Calculated properties

| Formula | Symmetry | System | Theory | Remark | Result | measured |
|---|---|---|---|---|---|---|
| BiGe2SbS5 | - | sheet | r2SCAN | - | E$_{f}$ -0.24 eV per atom | - |
| AlGaN$_{2}$ | R$\bar{3}$m, no. 166 | at the lattice parameters of ScGaN$_{2}$ | PBE | without LO-TO splitting | highest phonon wavenumber at q = 0 (without LO–TO splitting) 531 1/cm | - |
| fluorite-type SrCl2 | Fm-3m | - | r2SCAN+D3(BJ)-ATM | - | calculated minimum direct energy gap 5.986 eV | band gap 7.5 eV |
| LiCo$_{3}$O$_{4}$ | Cmmm, no. 65 | at p = 20 GPa | PBE | - | magnetic moment per atom 0.34 μB/atom | - |
| Hf$_{4}$SSe$_{7}$ | P3m1, no. 156 | - | PBEsol | doubtful: it includes the strain energy of another functional's geometry | E$_{f}$ -1.36 eV per atom | - |
| NiH$_{2}$O$_{2}$ | - | sheet | MS2 | - | electron affinity 1.17 eV | - |
| HfO$_{2}$ | P$\bar{3}$m1, no. 164 | - | PBE+D3(BJ) | - | a 3.227 Å; lattice parameter c 4.633 Å; calculated density 8.365 g cm⁻³; average nearest-neighbour interatomic distance 2.098 Å | HfO2 (phase not stated): density 10.108 g/cm³ (X-ray diffraction) |
| MoPt$_{5}$ | Cm, no. 8 | - | PBEsol | - | cell volume per atom 15.2 Å³/atom | - |
| Mg$_{2}$LaNbO$_{6}$ | Fm$\bar{3}$m, no. 225 | - | PBEsol | - | cell volume per atom 15.2 Å³/atom | - |
| AuAg$_{3}$Sn$_{4}$ | C2/m, no. 12 | - | PBE | - | cell volume per atom 24.2 Å³/atom | - |
| CuInAsCl | I2$_{1}$2$_{1}$2$_{1}$, no. 24 | - | PET-OMat-S (machine-learned potential) | - | cell volume per atom 25.7 Å³/atom | - |
| Fe$_{3}$AlC | Pm$\bar{3}$m, no. 221 | at the lattice parameters of Ti$_{3}$AlC | PBEsol | - | magnetic moment per atom 1.30 μB/atom | - |